Ti at the Σ7(321)[-111] symmetric tilt GB in bcc Mo, replacing Mo, 2.69 solute atoms per nm² by DFT (r2SCAN) (remark: the solute's site lies off the boundary plane) => shortest Ti-Mo distance 2.72 Å, Bader charge of the Ti solute 1.22 e, expansion normal to the boundary, relative to the clean one 0.00 Å